{"formula": "MoNbTi2O8", "sg": "C2/m", "case": "biaxially strained by -1% in the (010) plane", "xc": "PBEsol", "density of states within about 0.4 eV of the Fermi level [states/eV per atom]": 0.439, "spin polarisation near the Fermi level [%]": 21.57, "largest spin moment on one atom [μB]": 1.215, "energy relative to the unstrained cell [meV/atom]": 2.611, "mean in-plane stress, positive in tension [GPa]": -3.750}